Computed values

We ran r2SCAN on C13H11Br2N2Sb (Cm) (ε_biax = +1.6% in the (001) plane, all other strains zero) (remark: doubtful) and found that its hole mass (harmonic mean over directions) is 6.299 m_e.
When Cs2ScAgF6 (Fm-3m) is calculated with r²SCAN+rVV10, the hole mass (harmonic mean over directions) is 2.817 m_e.
We ran LAK on Mg4Zn3O7 (R-3m) (at 2 GPa) and found that its hole mass (harmonic mean over directions) is 1.288 m_e.
When SrBiSbB2O7 (R3) is calculated with PBEsol, the hole mass (harmonic mean over directions) is 1.605 m_e.
When C4H5ClN2O4 (P21/c) (at 3 GPa) is calculated with r²SCAN+rVV10 (remark: doubtful), the hole mass (harmonic mean over directions) is 7.866 m_e.
When SrSnO3 (strontium tin oxide) (Imma) (under biaxial strain of +1% in the (100) plane) is calculated with mBJ (remark: doubtful), the hole mass (harmonic mean over directions) is 1.886 m_e.
We ran PBEsol on CuPN2 (I-42d) and found that its hole mass (harmonic mean over directions) is 1.743 m_e.
We ran BEEF-vdW on C6Al2Cl10N2S4 (P-1) (at 0.5 GPa) and found that its hole mass (harmonic mean over directions) is 2.920 m_e.
We ran HLE17 on NaCdCl3 (R-3) (remark: doubtful) and found that its hole mass (harmonic mean over directions) is 2.724 m_e.
We ran PBEsol on ordered CsAlSe1.5S0.5 (Pm) (remark: doubtful) and found that its hole mass (harmonic mean over directions) is 2.287 m_e.
When C28H14O6 (P2_1/c) (under 2 GPa) is calculated with r²SCAN+D3(BJ), the hole mass (harmonic mean over directions) is 2.152 m_e.
We ran GAM on Hf2ZrTiO8 (C2/m) (+0.5% biaxial strain in the (001) plane) and found that its hole mass (harmonic mean over directions) is 2.321 m_e.
When GaBN2 (Aem2) is calculated with rev-vdW-DF2 (remark: doubtful), the hole mass (harmonic mean over directions) is 1.275 m_e.
When unstrained NiO (rocksalt, Fm-3m) is measured, the hole mass is 6 m_e. When NiO (nickel monoxide) (R-3m) (uniaxially strained by +0.75% along [1-100]) is calculated with TM (remark: doubtful), the hole mass (harmonic mean over directions) is 0.912 m_e.
When ordered In0.5Sc0.5N (Pmc2_1) is calculated with LDA, the hole mass (harmonic mean over directions) is 1.548 m_e.
We ran PBEsol on ordered CdGe0.5Si0.5N2 (I-42m) (under biaxial strain of +1.5% in the (001) plane) and found that its hole mass (harmonic mean over directions) is 1.466 m_e, its energy relative to the unstrained cell is 3.912 meV/atom and its mean in-plane stress, positive in tension is 3.623 GPa.